DFT results

hcp Rh (No. 194) / DFT (LDA) / density of states within about 0.2 eV of the Fermi energy: 1.724 states/eV per atom
rhombohedral KScO2(11-20) (No. 166), 9.6 Å thin film / hybrid DFT (HSE06) / ionization potential (IP): 4.74 eV
orthorhombic ordered W0.5Mo0.5N(100) (No. 58), 9.8 Å thin film / DFT (LDA) / workfunction: 4.81 eV
beta-NbNO / DFT-PBEsol / average distance between Nb and its 7 nearest neighbours: 2.085 Å
monoclinic Hf2TiS6 (No. 12), two-dimensional crystal, N = 2 layers / r2SCAN+D3(BJ) / electron affinity: 5.62 eV
LiS (P63/mmc) / PBE0@PBE / calculated band gap: 2.80 eV
alpha-Ta(001), 10.0 Å thin film / DFT-PBE / mean nearest-neighbour (NN) spacing: 2.797 Å / geometric slab thickness excluding atomic radii: 7.940 Å / separation of the closest pair of atoms: 2.765 Å
monoclinic NiCu5 (No. 12) / DFT-PBEsol / formation enthalpy: 0.00 eV/atom
tetragonal ordered In0.75Ga0.25P (No. 115), neutral copper in an interstitial position (Cu(i)), biaxial ε∥ = +1.6%, (001) plane in the ordered lattice's basis, cell size 32 atoms / DFT-PBE / maximum displacement of a host atom from its unrelaxed position: 0.082 Å
Pd (Fm-3m), (001) surface, 11.6 Å film / DFT-PBEsol / calculated band gap: 0.00 eV; vs lab value: bulk Pd (Fm-3m): band gap 0 eV (a metal, no gap)
In4TeSeS2, neutral vacancy on the indium sublattice (V(In)) (next to 1 In, 1 S and 2 Te) in a sheet, 32-atom cell, μi = μi(pure element) / DFT-PBE / energy of formation: 2.09 eV
InGa2AlP4 (Cm), (010) surface, 7.8 Å film / DFT (r2SCAN) / ionization potential (IP): 5.77 eV
In2O3 (Pbcn) / DFT (r2SCAN) / conduction-band effective mass: 0.17 m0; vs lab value: In2O3 (cubic, Ia-3): electron mass 0.3 m_e
tetragonal ordered Mg0.5Zn0.5O (No. 115), neutral magnesium-on-zinc antisite (Mg(Zn)), supercell of 32 atoms / DFT-PBEsol / mean outward NN displacement Δr around the defect: -0.011 Å / maximum displacement of a host atom from its unrelaxed position: 0.020 Å
rhombohedral ordered AlP0.5As0.5 (No. 160), neutral vacancy on the arsenic sublattice (V(As)), +4.5% biaxial strain in the (0001) plane (cubic {111}), 28-atom supercell / DFT-PBEsol / mean outward NN displacement Δr around the defect: -0.155 Å / maximum displacement of a host atom from its unrelaxed position: 0.470 Å
trigonal HfSnSSe3 (No. 156) / hybrid DFT (HSE06) / calculated largest energy gap near the Fermi level: 0.933 eV / calculated energy gap between occupied and unoccupied states: 0.933 eV